Ca₃O₆Ru (P2₁/c) | r²SCAN | nearest neighbours (Ru–O): 1.92 Å | nearest neighbours (Ca–O): 2.26 Å
potassium tetrafluorozincate (I4/mmm) | r²SCAN | nearest neighbours (Zn–F): 2.02 Å | nearest neighbours (K–F): 2.61 Å
Ba3FeO5 (Pnma) | r2SCAN+U | nearest neighbours (Fe–O): 1.77 Å | nearest neighbours (Ba–O): 2.57 Å
LaCoTeO6 (P312) | r2SCAN+U | nearest neighbours (Co–O): 1.92 Å | nearest neighbours (Te–O): 1.93 Å | nearest neighbours (La–O): 2.44 Å
Cs₂GeLi₂O₄ (P1̄) | r²SCAN | nearest neighbours (Ge–O): 1.74 Å | nearest neighbours (Li–O): 1.89 Å | nearest neighbours (Cs–O): 2.90 Å
Cu3VSeS3 (R3m) | r²SCAN | nearest neighbours (V–S): 2.20 Å | nearest neighbours (Cu–S): 2.27 Å | nearest neighbours (V–Se): 2.34 Å
CaCu₃Ga₂O₁₂Sb₂ (Pn3̄) | r²SCAN | nearest neighbours (Cu–O): 1.97 Å | nearest neighbours (Ga–O): 1.98 Å | nearest neighbours (Sb–O): 1.99 Å | nearest neighbours (Ca–O): 2.63 Å
B₂BeNa₂O₅ (C2/c) | r²SCAN | nearest neighbours (B–O): 1.35 Å | nearest neighbours (Be–O): 1.63 Å | nearest neighbours (Na–O): 2.31 Å